Computed values

According to r2SCAN meta-GGA, Ga-Y co-doped wurtzite AlN with 16.7% Ga and 16.7% Y on the cation sites (stress-free, Al32Ga8Y8N48 SQS supercell, one configuration) has an ε⊥^S (static, E ⊥ c) of 9.54 and a static relative permittivity εr along c at constant strain of 11.52.